Computed values

Calculations on ZrFe6Si6 (P6/mmm, no. 191) with PET-OMat-S (machine-learned potential) (remark: not the ground state) yield a ΔHf of -0.50 eV per atom.
With r2SCAN, we obtain for NbWO5 (I4mm, no. 107) a ΔHf of -2.39 eV per atom.
Calculations on La2NiSiTe6 (P4/mmm, no. 123) with r2SCAN yield a ΔHf of -0.62 eV per atom.
With PBEsol, we obtain for MgAuN (F-43m) a ΔHf of 0.30 eV per atom.